Calculated properties

r2SCAN+D3(BJ) predicts that S1 Se1 Sn1 (space group C2/c, No. 15) has a ΔHf of -0.52 eV/atom. MS1 gives a neutral vacancy on the O sublattice (VO) (site 4 of 4) in C1 Na1 Np1 O5 (space group Pmn21, No. 31) (32-atom cell) a net μ_spin per cell of 8 μB and a largest atomic spin magnetic moment of 2.048 μB. HSE12 gives a (0 0 1)-oriented surface of La2 Sb1 (space group Pnma, No. 62) (21.0 Å film) an electronic DOS in a window of about ±0.2 eV centered on the Fermi energy of 0.794 states/eV per atom. HSE06 gives Al2 Co1 Cu8 Pt3 (space group Pm, No. 6) an electronic DOS in a window of about ±0.4 eV centered on the Fermi energy of 0.276 states/eV per atom, a spin polarisation in the vicinity of the Fermi level of -6.91 % and a largest atomic spin magnetic moment of 2.462 μB. HSEsol gives the (10-10) surface of Sr2NiCu (space group P63/mmc) (10.8 Å film) an electronic DOS in a window of about ±0.2 eV centered on the Fermi energy of 0.471 states/eV per atom. r2SCAN gives a (1 0 1)-oriented surface of alpha″-Fe8N (4.1 Å film) a vacuum work function of 4.67 eV. r2SCAN gives B replacing C (BC) (site 2 of 2) in C3 Ga1 Hf4 (space group P63/mmc, No. 194) (1 in 18) a substitution energy E_sub of 1.36 eV. HSE06 predicts that B replacing N (BN) (site 3 of 6) in N6 Nb3 Ti1 Zr2 (space group P3m1, No. 156) (1 in 24) (remark: doubtful: it includes the strain energy of another functional's geometry) has a substitution energy E_sub of 2.55 eV. LDA gives neutral O in an interstitial position (O_i) in As1 Cd1 H1 K2 (space group P21/m, No. 11) (30-atom cell, from the pure elements) (remark: doubtful: it includes the strain energy of another functional's geometry) a defect formation energy of -3.80 eV. rVV10 predicts that a (10-10)-oriented surface of Au2 U1 (space group P6/mmm, No. 191) (12.4 Å film) (remark: not the ground state; doubtful: it includes the strain energy of another functional's geometry) has a γ_surf of 1.54 J/m2. r2SCAN gives Co7 Ge3 Ni1 Si1 (space group Pm, No. 6) an electronic DOS in a window of about ±0.4 eV centered on the Fermi energy of 0.652 states/eV per atom, a spin polarisation in the vicinity of the Fermi level of -38.75 % and a largest atomic spin magnetic moment of 1.234 μB. PBEsol predicts that Y replacing Ca (YCa) in Al4 Ca2 In1 Pt3 (space group P-4m2, No. 115) (12.5% Y) has an electronic DOS in a window of about ±0.4 eV centered on the Fermi energy of 0.477 states/eV per atom. BEEF-vdW gives Ge substituting for In in Bi2Te3-type In2Te3 (space group R-3m) (1 in 14) (remark: doubtful: it includes the strain energy of another functional's geometry) a substitution energy E_sub of 0.50 eV. HSE06 gives a (11-20)-oriented surface of double perovskite La2FeCoO6 (space group R-3, No. 148) (5.4 Å film) a γ_surf of 0.95 J/m2. r2SCAN+D3(BJ) predicts that a neutral vacancy on the Se sublattice (VSe) (next to 3 Mo) in Mo3 Nb1 S4 Se4 (space group P-6m2, No. 187) (36-atom cell) has a mean outward relaxation of the nearest neighbours around the defect of -0.006 angstrom and a maximum displacement of a host atom from its unrelaxed position of 0.074 angstrom. HSE06 predicts that Si replacing Al (SiAl) in Al1 Cu1 Rh1 Ti1 (space group F-43m, No. 216) (1 in 8) has an electronic DOS in a window of about ±0.4 eV centered on the Fermi energy of 0.530 states/eV per atom.